| compound | symmetry | system | theory | remark | D(E) averaged from about 0.4 eV below to about 0.4 eV above EF [states/eV per atom] |
|---|---|---|---|---|---|
| AgCu5Sn2 | Pmm2 | - | rSCAN | - | 0.238 |
| SiTiN₂ | R3̄m | - | PBE | - | 0.210 |
| Pt4GeSi3 | Pm | Zn substituting for Si (site 1 of 3), 16.7% Zn | PBE | - | 0.243 |
| NbWSe₂Te₂ | P6̄m2 | - | r²SCAN+rVV10 | doubtful | 0.478 |
| Sn₂Si₅ | R3m | - | LDA | - | 0.062 |
| Ti₄GeSi₇ | C2 | neutral Ge-on-Ti antisite (GeTi) (site 1 of 3), 24-atom cell | PBE | - | 0.399 |
| Li₂LaAl | Fm3̄m | neutral La-on-Al antisite (LaAl), 32-atom cell | optB88-vdW | - | 0.508 |
| Si₂CGe | Pmm2 | - | vdW-DF-cx | - | 0.093 |
| HfTi₂N₃ | P2/m | neutral Ti vacancy (VTi) (site 1 of 3), 24-atom cell | PBE | - | 0.344 |
| WTiS₂Te₂ | P6̄m2 | neutral Te-on-Ti antisite (TeTi), 24-atom cell | PBE+D3(BJ) | - | 0.479 |
| BeTiCTe | R3m | neutral Be vacancy, 28-atom cell | PBEsol | - | 0.462 |
| TaWMoSi₆ | Fmm2 | - | PBEsol | doubtful: the average over energy may be far from the value at the Fermi level itself, and can even change the other way | 0.256 |